* amorphous HfO<sub>2</sub> film surface with an areal OH density of 6.7/nm², H2O adsorbed on a full inhibitor layer of 2,2,6,6-tetramethyl-3,5-heptanedione (enol) (bound by Hthd + OH* → C11H19O2* + H2O; 1.7 per nm²), A = 1.19 nm² per cell: transition-state theory on r2SCAN+rVV10 (remark: this method missed its lab check on layers' densities and losses; one patch of a glass that a learned potential made) Arrhenius activation energy E<sub>a</sub>,des for desorption of the intact molecule, T = 250 °C 1.05 eV, log10 of the pre-exponential factor for molecular desorption in s⁻¹ at 250 °C 16.9, common logarithm of k<sub>des</sub> in s⁻¹ for the molecularly adsorbed species leaving intact at 150 °C 4.3, common logarithm of k<sub>des</sub> in s⁻¹ for the molecularly adsorbed species leaving intact at 250 °C 6.7, common logarithm of k<sub>des</sub> in s⁻¹ for the molecularly adsorbed species leaving intact at 350 °C 8.3, common logarithm of k<sub>des</sub> in s⁻¹ for the molecularly adsorbed species leaving intact at 450 °C 9.5
* O-terminated TiN(111) with 1 ML O on the sites of the next N layer and H on 1/3 of the O atoms, bis(tert-butylimido)bis(dimethylamido)molybdenum adsorbed, A = 1.62 nm² per cell: transition-state theory on rev-vdW-DF2//r2SCAN+rVV10 (remark: not checked against measurements) Arrhenius activation energy E<sub>a</sub>,des for desorption of the intact molecule, T = 250 °C 1.14 eV, common logarithm of k<sub>des</sub> in s⁻¹ for the molecularly adsorbed species leaving intact at 150 °C 6.8, common logarithm of k<sub>des</sub> in s⁻¹ for the molecularly adsorbed species leaving intact at 250 °C 9.5, common logarithm of k<sub>des</sub> in s⁻¹ for the molecularly adsorbed species leaving intact at 350 °C 11.2, common logarithm of k<sub>des</sub> in s⁻¹ for the molecularly adsorbed species leaving intact at 450 °C 12.4
* clean W(110), bis(acetylacetonato)dioxomolybdenum adsorbed on a full inhibitor layer of acetic acid (bound by AcOH → C2H3O2* + ½ H2; 7.4 per nm²), A = 1.48 nm² per cell: transition-state theory on r2SCAN+rVV10 (remark: not checked against measurements; with estimated vibrations) Arrhenius activation energy E<sub>a</sub>,des for desorption of the intact molecule, T = 250 °C 0.70 eV, log10 of the pre-exponential factor for molecular desorption in s⁻¹ at 250 °C 18.6, common logarithm of k<sub>des</sub> in s⁻¹ for the molecularly adsorbed species leaving intact at 150 °C 10.1, common logarithm of k<sub>des</sub> in s⁻¹ for the molecularly adsorbed species leaving intact at 250 °C 11.8, common logarithm of k<sub>des</sub> in s⁻¹ for the molecularly adsorbed species leaving intact at 350 °C 12.9
* Ru(0001), with a quarter layer of O in hcp hollows (2×2), MoCl5 adsorbed on a full inhibitor layer of aniline (bound by aniline → C6H6N* + ½ H2; 4.0 per nm²), 1.76 nm² cell: transition-state theory on rev-vdW-DF2//r2SCAN+rVV10 (remark: not checked against measurements; each molecule is taken to wait as the bound ion; the adsorbed precursor is ionized, so this holds only at about one per cell; with estimated vibrations) Arrhenius activation energy E<sub>a</sub>,des for desorption of the intact molecule, T = 400 °C 1.15 eV, common logarithm of k<sub>des</sub> in s⁻¹ for the molecularly adsorbed species leaving intact at 250 °C 5.8, common logarithm of k<sub>des</sub> in s⁻¹ for the molecularly adsorbed species leaving intact at 400 °C 8.3, common logarithm of k<sub>des</sub> in s⁻¹ for the molecularly adsorbed species leaving intact at 550 °C 9.8